DFT results

## the Σ9 (221)[1-10] symmetric tilt grain boundary in fcc Cu, pulled along its normal at 0 K with the lateral lattice held, 40-site bicrystal 2.5 Å across at its narrowest with boundaries 12 Å apart, 450 eV cutoff, strain counted from the clean bicrystal's length
r2SCAN results
length of the most elongated Cu–Cu bond at 0% strain: 2.46 Å
distance from the center of the largest void to the nearest nucleus at 0% strain: 1.9 Å